{"formula": "C on Ga's site with added H near the interface of SiO2 on the polar faces of GaN", "case": "3.7 Å deep in GaN, interface 1, Ga-face (0001) GaN/SiO2", "xc": "DFT (r2SCAN)", "remark": "one site in one model; the passivant doesn't stay bonded at the defect; not checked against measurements", "passivation reaction energy relative to H2 molecules, with the Fermi level at GaN midgap (negative if exothermic) [eV]": -0.66}